{"compound": "LiPd₂", "space_group": "#227", "method": "rSCAN", "remark": "doubtful: it includes the strain energy of another functional's geometry", "formation energy per atom [eV/atom]": -0.22}
{"compound": "CMgZn", "space_group": "#129", "system": "1 + 1 superlattice", "method": "RPA@r2SCAN", "formation energy per atom [eV/atom]": 0.31}